## α-cristobalite SiO2(101) slab bearing 4.9 single silanols (≡Si-OH) per square nanometer of surface, band of the Si-O stretch of O bonded to Hf and Si (mixed with the Hf-O stretch of O bonded to Hf and Si; one mode per cell) at the reacting site before the step Hf-O-H* + Zr(NMe2)4 → Hf-O-Zr(NMe2)3* + HNMe2 (earlier: HfCl4 binds at O-H and loses Cl as HCl, then H2O replaces the grafted group's Cl with OH, releasing HCl (three times)), 1.6 nm² surface cell
r²SCAN+rVV10 results
remark: not checked against measurements
IIR per cell (E ⊥ surface): 370 km/mol